First-principles data

Within CAM-B3LYP, CaSnO3 (R-3) (-2% uniaxial strain along [11-20]) is found to have a lowest optical phonon frequency at Γ (imaginary shown as negative) of 160.9 cm-1.

KAgPCl6 (C2) was studied in MS1 (remark: doubtful: it includes the strain energy of another functional's geometry), where its ΔE$_f$ equals -0.77 eV/atom.

Within PBEsol, NbRu2 (Immm) is found to have a near-Fermi-level density of states (DOS, window half-width ≈ 0.2 eV) of 1.327 states/eV per atom, a Fermi-surface average of v$_F$ of 3.500 10⁵ m/s, a polycrystalline shear modulus in the Voigt-Reuss-Hill approximation of 88.22 GPa, a modulus of elasticity (Hill average) of 238.3 GPa, a Poisson's ratio (Hill) of 0.351 and an aggregate compressional wave velocity V$_P$ of 5.892 km/s.

Within PBEsol, Rb$_2$ThAu$_2$Te$_4$ (C2/m) (remark: doubtful) is found to have a harmonic average of the effective mass of holes over crystal directions of 0.311 m₀.

Ca$_2$CdTe$_3$ (P$\bar{3}$m1) was studied in r²SCAN (remark: doubtful: two programs disagree under PBEsol), where its birefringence (n$_e$ − n$_o$) equals -0.046.

Within LDA, H$_2$HgNCl (Pmma) (+0.5% uniaxial strain along [010]) is found to have a theoretical energy gap of 2.68 eV.

Within r²SCAN, Hf$_2$Co$_4$AgAu (I4/mmm) is found to have a ΔE$_f$ of -0.08 eV/atom.

Ga$_2$NAs (P3m1) was studied in HISS, where its near-Fermi-level density of states (DOS, window half-width ≈ 0.2 eV) equals 0.067 states/eV per atom.

Within PET-MAD-S 1.6 (machine-learned potential), BaPtZnGa$_2$ (I$\bar{4}$m2) is found to have a volume of 21.7 Å^3/atom.

YRhC$_2$ (Amm2) was studied in PBEsol, where its aggregate compressional wave velocity V$_P$ equals 6.278 km/s, its shear sound speed (polycrystalline) equals 3.381 km/s and its Debye temperature (elastic) equals 478.2 K.

CaCdCu (P4/nmm) was studied in MACE-MPA-0 (machine-learned potential) (remark: without LO-TO splitting), where its maximum zone-center phonon frequency (no LO-TO splitting) equals 150 cm-1.

Within rVV10, Mg$_2$CaI$_6$ (C2/m) is found to have a lowest optical phonon frequency at Γ (imaginary shown as negative) of 35.30 cm-1.

LiYPtSi (F$\bar{4}$3m) was studied in r²SCAN, where its electron effective mass m* equals 0.47 m₀.

BaSrZrS4 (P21/m) was studied in mBJ, where its theoretical energy gap equals 3.16 eV.

Within HISS, Cu2Al2SeSTe2 (C2) is found to have a theoretical energy gap of 2.31 eV.

Within r²SCAN+SOC, TaZrC (P31m) is found to have a ΔE$_f$ of -0.62 eV/atom.